LaGeI (space group #164)
functional: LDA
theoretical density: 6.17 g cm⁻³
density of states at the Fermi level: 0.40 per eV per atom